La2O3 (lanthanum oxide) in P6/mmm, started as P321 / GW (G₀W₀@PBE) / calculated minimum direct band gap 3.023 eV; vs experimental value: La2O3 (C-form, Ia-3): optical gap 5.6 eV (film, onset of strong absorption, UV absorption edge)
Rh2O3 in R-3c, +1.5% biaxial strain in the (10-10) plane / HSE06@PBE / calculated minimum direct band gap 2.156 eV; vs experimental value: unstrained Rh2O3 (III, Pbca): band gap 1.2 eV
Ge13Si in R3m, -1.5% biaxial strain in the (10-10) plane / PBEsol0 / calculated minimum direct band gap 1.288 eV
Al2GeO7Si in Cm, -2.25% biaxial strain in the (001) plane, other dimensions held / PBEsol / calculated minimum direct band gap 3.941 eV